Computed values

r²SCAN run on La6Zn23Ge in Fm-3m, cubic finished: lightness in the CIE L*a*b* color space = 85, CIE a* = -2, b* = 2, colour coordinate C* (CIELAB) = 3
r²SCAN run on HfZrIr6 in P4/mmm, tetragonal finished: lightness in the CIE L*a*b* color space = 75, CIE a* = 4, b* = -1, colour coordinate C* (CIELAB) = 4
r²SCAN run on Pu2C3-type lanthanum sesquicarbide finished: lightness in the CIE L*a*b* color space = 68, CIE a* = -8, b* = 18, colour coordinate C* (CIELAB) = 20
r²SCAN run on WRhPt2 in Pmmn, orthorhombic finished: lightness in the CIE L*a*b* color space = 84, CIE a* = -1, b* = -1, colour coordinate C* (CIELAB) = 1
r²SCAN run on Ta3Pd2Pt2 in Cmmm, orthorhombic finished: lightness in the CIE L*a*b* color space = 81, CIE a* = -1, b* = 5, colour coordinate C* (CIELAB) = 5
r²SCAN run on NbPt6Cu5 in Cmmm, orthorhombic finished: lightness in the CIE L*a*b* color space = 83, CIE a* = -2, b* = 2, colour coordinate C* (CIELAB) = 2
r²SCAN run on PdAu6In in Amm2, orthorhombic finished: lightness in the CIE L*a*b* color space = 84, CIE a* = 1, b* = 10, colour coordinate C* (CIELAB) = 10
r²SCAN run on Ti3GaH in Pm-3m, cubic finished: lightness in the CIE L*a*b* color space = 78, CIE a* = -3, b* = 4, colour coordinate C* (CIELAB) = 5
r²SCAN run on Sr3LaPt8 in R3m, rhombohedral finished: lightness in the CIE L*a*b* color space = 81, CIE a* = -2, b* = 13, colour coordinate C* (CIELAB) = 13
r²SCAN run on CaMgAu6 in P4/mmm, tetragonal finished: lightness in the CIE L*a*b* color space = 91, CIE a* = -3, b* = 19, colour coordinate C* (CIELAB) = 19
r2SCAN+rVV10 run on BaAsN in C2/m finished: lightness in the CIE L*a*b* color space = 56, CIE a* = 12, b* = 5, colour coordinate C* (CIELAB) = 13
r2SCAN+rVV10 run on AgPd2Te6 in C2/m, monoclinic finished: lightness in the CIE L*a*b* color space = 79, CIE a* = 0.00, b* = 0.00, colour coordinate C* (CIELAB) = 0.00
r²SCAN run on LaCoN in P42/mmc finished: lightness in the CIE L*a*b* color space = 70, CIE a* = 3, b* = 1, colour coordinate C* (CIELAB) = 3
r²SCAN run on SrMg2Cu2Ge2 in R-3m, rhombohedral finished: lightness in the CIE L*a*b* color space = 72, CIE a* = 1, b* = -2, colour coordinate C* (CIELAB) = 3
r2SCAN+rVV10 run on YTe3 (yttrium tritelluride) in Cmcm, orthorhombic finished: lightness in the CIE L*a*b* color space = 73, CIE a* = 17, b* = 16, colour coordinate C* (CIELAB) = 24
r²SCAN run on NaCd4As3 in R-3m finished: lightness in the CIE L*a*b* color space = 67, CIE a* = 7, b* = -7, colour coordinate C* (CIELAB) = 10